Simulation summary

clean AlN(10-10) surface, recoil ejection of Al from the surface, kick 25° from the outward normal at a random open azimuth to the Al atom, which has 3 Al-N bonds to the surface and lies 0.21 Å below the highest atom, 0.93 nm² cell at 0 K, one trajectory after a recoil of 15.51 eV by r2SCAN molecular dynamics => local magnetic moment in the atomic spheres of the Al at 6.11 fs 0.00 μB, local magnetic moment in the atomic spheres of the Al at 11.86 fs 0.17 μB, local magnetic moment in the atomic spheres of the Al at 18.24 fs 0.20 μB, local magnetic moment in the atomic spheres of the Al at 25.38 fs 0.02 μB, local magnetic moment in the atomic spheres of the Al at 34.5 fs 0.01 μB, local magnetic moment in the atomic spheres of the Al at 43.03 fs 0.01 μB
bare Al2O3(0001) in the α phase, recoil ejection of Al from the surface, kick 50° from the outward normal at a random open azimuth to the Al atom, which has 3 Al-O bonds to the surface and is outermost, 1.37 nm² cell at 0 K, one trajectory after a recoil of 24.06 eV by r2SCAN molecular dynamics => local magnetic moment in the atomic spheres of the Al at 57.26 fs 0.00 μB, local magnetic moment in the atomic spheres of the Al at 70.93 fs 0.05 μB